Calculated properties

- oxidative addition reaction Rh(acac)(g) + HBr(g) → RhH(acac)Br(g), acac: acetylacetonate: PW6B95-D3(BJ)//ωB97X-D3(BJ) (remark: the same calculation in ωB97M-V missed its lab check on activation energies; a ground state's spin is unsure) activation enthalpy at 298 K (from separated reactants, triplet path) -35.6 kJ/mol
- [MoO(C$_2$H$_4$NO$_2$)(OH)$_2$(H$_2$O)] species in an aqueous medium, octahedral, doublet, ligand bound by 1 amine N and 1 carboxyl O; ligand, in any protonation state: glycinate: B3LYP-D4/C-PCM with 12 explicit outer waters mean bond length from Mo to the ligand's carboxyl O 2.091 Å, mean bond length from Mo to the ligand's amine N 2.383 Å, mean bond length from Mo to oxo 1.696 Å, mean bond length from Mo to hydroxide 1.946 Å, mean bond length from Mo to water 2.152 Å, number of hydrogen bonds donated to the outer waters 4
- hydroxylated m-HfO$_2$(-111) surface with 2.3 nm⁻² terminal and 2.3 nm⁻² bridging OH, reaction OH* + N2H4 → NHNH2* + H2O (surface group's replacement), computational cell spanning 1.31 nm^2: RPBE//r2SCAN+rVV10 (remark: not checked against measurements; the barrier may be largely the molecule's release from another site) activation barrier (from the adsorbed state) 1.05 eV, transition-state energy (relative to the separated reactants) 0.20 eV, reverse barrier (from the adsorbed products) 0.27 eV, overall barrier (largest rise from any state to a later one, desorption included) 1.06 eV
- extra O atom at an interstitial site near the amorphous HfO$_2$/amorphous In$_3$GaZn$_2$O$_8$ interface, 5.1 Å from interface 1 in a-HfO$_2$, coordinated by 3 Hf and 1 O in the +2 charge state and by 3 Hf in the -2 charge state: HSE06 (remark: one site in one model; the defect moves or rebonds away from this site) net spin moment (charge state 0) 0.00 μB, length of the O atom's shortest bond, to Hf (charge state 0) 2.135 Å, intrinsic atomic orbital (IAO) charge of the O atom (charge state 0) -0.83 e
- the gas-phase protolysis SiHCl2OCH3 + CH3OH → SiHCl(OCH3)2 + HCl: ωB97M-V//ωB97X-D3(BJ) (remark: this method missed its lab check on activation energies; part of the path wasn't followed, so the barrier may be higher) activation enthalpy at 298 K (from separated reactants, singlet path) 43.4 kJ/mol
- non-crystalline In-Zn oxide of metal composition In:Zn = 2:1, In atom (bonded to 5 O; 3.77 Å from the defect) at an O vacancy (charge +2; the missing O was bonded to 2 In and 2 Zn; nearest metals Zn at 2.0 Å, In at 2.2 Å, Zn at 2.3 Å, In at 2.4 Å and In at 3.6 Å): HSE06 on r2SCAN geometries (remark: such values missed their lab check, which had only other elements; a learned potential made the glass; includes a lasting rearrangement of the glass) quadrupole coupling C_Q of ¹¹⁵In 194 MHz
- (0001)-oriented wurtzite Zn$_{0.67}$Mg$_{0.33}$O between short-circuited vanadium-terminated VN(111) electrodes, 8 cation planes, zigzag-chain alloy, strained NaCl-structure VN electrodes, single domain, cation planes numbered from the interface behind the polarization: r2SCAN+rVV10 (remark: not checked against measurements; an electrode reconstructed; an interface reacted) out-of-plane polar cation-anion offset in cation plane 7 0.71 Å, out-of-plane polar cation-anion offset in cation plane 8 -1.49 Å
- bare hexagonal La2O3(0001), ordered monolayer of the sulfonic acid C12H26O3S (R-SO3H → RSO3* + H*, R = dodecyl, H* on a surface anion): optB88-vdW on rev-vdW-DF2 geometries (remark: not checked against measurements; a small difference, which magnifies errors; at one density or more, includes a rearrangement of the surface) reaction energy per added molecule (on going from 2.99 to 3.74 per nm², negative if favourable) -5.3 eV, reaction energy per added molecule (on going from 3.74 to 4.99 per nm², negative if favourable) 0.1 eV
- the aqueous cleavage of the P-O bond of PO(OH)2-OPO(OH)2 (a cluster model of phosphosilicate glass) by H3PO4, 3 further explicit waters, etchant at 1 mol/L, associative path: B3LYP-D4/C-PCM (remark: this method missed its lab check) Gibbs energy rise at 25 °C (between the two points that set ωB97M-V's barrier) 118.4 kJ/mol
- a single Mn adatom at a close-packed step of Al(100): transition-state theory on r2SCAN+rVV10 (remark: this method missed its lab check on barriers; the adatom is metastable, as it's lower once it enters or rearranges the surface) rate per path of descending the step by a hop (25 °C) 0.00034 s⁻¹, rate per path of descending the step by a hop (100 °C) 0.62 s⁻¹, rate per path of descending the step by a hop (250 °C) 3300 s⁻¹, rate per path of descending the step by a hop (400 °C) 380000 s⁻¹
- amorphous In-Ga oxide (In:Ga = 2:1), In atom (bonded to 6 O; 3.17 Å from the defect) at an O vacancy (charge +2; the missing O was bonded to 3 In and 1 Ga; nearest metals In at 2.3 Å, Ga at 2.4 Å, In at 2.5 Å, In at 3.2 Å and Ga at 3.5 Å): r2SCAN (remark: such values missed their lab check, which had only other elements; a learned potential made the glass) quadrupole coupling C_Q of ¹¹⁵In 321 MHz, field-gradient asymmetry η 0.71
- CH$_3$OH adsorbed on the Mo(321) surface precovered with 6.3 × 10^14 I atoms/cm², periodic surface cell of 1.11 square nanometres: r2SCAN+rVV10//rev-vdW-DF2 (remark: the same calculation in rev-vdW-DF2 missed its lab check on clean surfaces) adsorption energy (negative if bound) -0.86 eV, change in adsorption energy from the clean surface (positive if weaker) 0.34 eV
- gas-phase dissociative electron attachment e⁻ + InCl2(iPr-amd) → InCl2 + iPr-amd⁻, iPr-amd: N,N'-diisopropylacetamidinato: r2SCAN-D4//ωB97X-D3(BJ) (remark: not checked against measurements) thermochemical threshold energy at 0 K 1.63 eV
- amorphous indium tin oxide (In:Sn = 5:1 in atomic ratio) with interstitial hydrogen, mean value over the sites: HSE06 + transition-state theory with r2SCAN prefactors (remark: a learned potential made the glass; not checked against measurements; in r2SCAN it would probably ionise first at most sites; a larger cell would probably lower r2SCAN's barrier at some sites) log10 of the lowest-barrier hop's rate per second (charge -1, H moves among the metals, at 100 °C) 2.3, log10 of the lowest-barrier hop's rate per second (charge -1, H moves among the metals, at 250 °C) 5.6, log10 of the lowest-barrier hop's rate per second (charge -1, H moves among the metals, at 400 °C) 7.4
- zinc-blende indium phosphide, titanium interstitial (Ti$_\text{i}$), in the lowest-lying minimum on its diffusion path: PBEsol (remark: the same calculation in r2SCAN missed its lab check) isotropic principal value of the elastic dipole (positive if it expands the crystal) (charge +4, Fermi level at the valence band top) 12.0 eV
- Ir(100) slab with a CH$_3$ adsorbate layer, periodic surface cell of 1.19 square nanometres: RPBE//rev-vdW-DF2 mean adsorption energy per adsorbate (negative if bound) (0.8 per nm²) -1.84 eV, mean adsorption energy per adsorbate (negative if bound) (3.4 per nm²) -1.84 eV, mean adsorption energy per adsorbate (negative if bound) (5.0 per nm²) -1.83 eV, mean adsorption energy per adsorbate (negative if bound) (6.7 per nm²) -1.83 eV, mean adsorption energy per adsorbate (negative if bound) (8.4 per nm²) -1.62 eV, mean adsorption energy per adsorbate (negative if bound) (10.1 per nm²) -1.41 eV
- third transition state in the aqueous cleavage of the Si-N bond of Si(NHSiH3)2F-NHSiH3 (a cluster model of silicon nitride) by water (helped by acetic acid), 3 further explicit waters, etchant at 1 mol/L, associative path; at this point: H transfer: B3LYP-D4/C-PCM Si-N distance (bond to the leaving group) 1.871 Å, magnitude of the imaginary frequency 700 cm-1
- trigonal ditantalum nitride (P-3m1, no. 164), free-standing 0.7 nm thick (01-11) film, 9 atomic layers, Ta termination top and bottom, bulk-truncated d$_{12}$(Ta–N) = 0.18 Å: PBEsol on rescaled r2SCAN geometries density of states at the Fermi level 0.472 states/(eV atom)
- gaseous Si(tBu)Cl2, name: (tert-butyl)dichlorosilicon: binary-encounter-Bethe (BEB) theory on G0W0 levels//ωB97X-D3(BJ) (remark: not checked against measurements) electron energy at the peak of the ionization cross section 69 eV
- non-crystalline Ga-Zn oxide of metal composition Ga:Zn = 1:1, O atom (bonded to 3 Ga; 2.63 Å from the defect) at an O vacancy holding one H (charge -1; as H on metal; the missing O was bonded to 2 Ga and 1 Zn; nearest metals Ga at 1.2 Å, Ga at 1.7 Å, Zn at 2.7 Å, Ga at 3.5 Å and Zn at 3.6 Å): HSE06 on r2SCAN geometries (remark: such values missed their lab check; a learned potential made the glass; metals trap two of the electrons) quadrupole coupling C_Q of ¹⁷O 5.44 MHz
- reaction Ru(chd)(CO)3* → Ru(CO)3* + chd* on Ru(10-15) precovered with 11.8 H per nm², 1.69 nm² cell, chd: 1,3-cyclohexadiene: harmonic transition-state theory on rev-vdW-DF2 (remark: this method missed its lab check on clean surfaces' barriers; an adsorbed state may be short-lived; DFT didn't follow the whole path; may be too fast, as any rise to the separated fragments isn't counted) log10 of the forward rate constant in s⁻¹ (200 °C) 2.5, log10 of the forward rate constant in s⁻¹ (300 °C) 4.7, log10 of the forward rate constant in s⁻¹ (400 °C) 6.3
- 3R-MoS2 (R3m), Br on S's site, on the 3a site with 3 Mo neighbours at a mean 2.40 Å: r2SCAN+rVV10 with HSE06 band edges (remark: a charge may not be stable; this method missed its lab check) transition level above valence band (0/-1) 1.37 eV, transition level below conduction band (0/-1) 0.06 eV
- Ge on Si's site near the interface of SiO2 on Si0.75Ge0.25(110) strained to Si, 0.6 Å into the amorphous SiO2 from interface 1, at a site bonded to 4 O, Fermi level at the VBM of Si0.75Ge0.25, against Ge and Si: HISS (remark: one site in one model; not checked against measurements) formation energy (charge 0) 3.31 eV
- SrTiO$_3$ glass, reaction Sr-O + NH3 → Sr-NH2 + H-O of one molecule with one Sr-O bond, one 2.41 Å bond, chosen for its low-lying saddle point, between the attacked Sr (bonded to 7 O) and the leaving O (bonded to 2 Ti and 1 Sr, at 106° and 159° to the bond): r2SCAN+rVV10 (remark: this method missed its lab check on reaction energies; a learned potential made the glass; other bonds change too; the search is unsure in glasses with a metal; the attacked bond doesn't fully break) free energy of reaction (each gas at 1 bar, 25 °C) 0.75 eV, free energy of reaction (each gas at 1 bar, 400 °C) 1.39 eV, free energy of reaction (each gas at 1 bar, 900 °C) 2.20 eV
- the reaction 1.362 W(s) + CH3OH(g) → 0.02128 W17O47(s) + WC(s) + 2 H2(g): rev-vdW-DF2 (remark: not checked against measurements) electronic reaction energy -1.29 eV, reaction free energy with each gas at 1 bar (200 °C) -1.99 eV, reaction free energy with each gas at 1 bar (300 °C) -2.04 eV, reaction free energy with each gas at 1 bar (400 °C) -2.11 eV
- isolated Fe adatom on Hf(0001) at an A step (square microfacet): PBEsol (remark: the same calculation in r2SCAN+rVV10 missed its lab check on barriers; functionals disagree on its spin) barrier for descending the step by a hop, from its upper edge 0.397 eV, Ehrlich-Schwoebel barrier by a hop (descent saddle less terrace saddle) -0.153 eV, barrier for descending the step by exchange, from its upper edge 0.397 eV, Ehrlich-Schwoebel barrier by exchange (descent saddle less terrace saddle) -0.153 eV
- cubic gallium arsenide (F-43m, no. 216), Sn on Ga's site at the As core of the Frank partial of vacancy type, b = 1/3⟨111⟩, line direction ⟨110⟩, stacking fault on (111), lowest-energy core structure found, one defect per 16.0 Å of dislocation line: dielectric-dependent r2SCAN hybrid on r2SCAN geometries (remark: the same calculation in r2SCAN missed its lab check in Si; includes the potential of a charged line, which depends on the cell) binding energy to the dislocation (positive if they attract, charge +1) 0.41 eV
- an O vacancy near the interface of amorphous SiO2 on β-Ga2O3(010), 3.7 Å into the β-Ga2O3 from interface 1, at a site bonded to 3 Ga: HSE06 (remark: one site in one model; a metastable level; this method missed its lab check) transition level above valence band of amorphous SiO2 (+1/0) 3.29 eV, transition level below conduction band of amorphous SiO2 (+1/0) 4.18 eV
- α-cristobalite SiO2(101) with 4.9 single silanols per nm², band of the Si-O stretch of OH bonded to Hf and Si (one mode per cell) at the reacting site before the step O-HfCl3* + H2O → O-HfCl2(OH)* + HCl (earlier: HfCl4 binds at O-H and loses Cl as HCl), 1.6 nm² cell: PBEsol (remark: not checked against measurements; less sure, as it couples to atoms that were held) infrared intensity (per cell, field normal to the surface) 28 km/mol
- clean β-Si$_3$N$_4$(0001) slab, O atom (bonded to C, and to Si of the surface) of intact adsorbed HCOOH, at a coverage of 0.67/nm²: PBEsol ΔSCF on r2SCAN+rVV10 geometries (remark: its lab check passed, but had no case like this; the surface is metastable, as it has a lower form; at best metastable, as a reacted form is lower) core-level O 1s binding energy (from the vacuum level of the adsorbate-free surface, calibrated to one measured line) 537.57 eV
- extra Ga atom at an interstitial site near the amorphous Al$_2$O$_3$/amorphous InGaZn$_4$O$_7$ interface, on the a-Al$_2$O$_3$ side, 4.6 Å from interface 2, bonds to O: 4 at charge +3, 1 at charge +1: HSE06 (remark: one site in one model; a metastable level; this method missed its lab check; includes rebonding) vertical level above valence band of amorphous InGaZn4O7 (charge +1 to +2) 0.72 eV, relaxation energy after the vertical transition (charge +1 to +2) 1.70 eV, mass-weighted displacement ΔQ between the charge states (+2/+1) 5.1 amu^½ Å
- single interstitial Cu atom in a-Y$_2$Si$_2$O$_7$, total cell charge 0, mean over cells of the lowest-energy site: r2SCAN (remark: a learned potential made the glass; charge or spin leaves the guest in some cells) Bader charge of Cu 0.39 e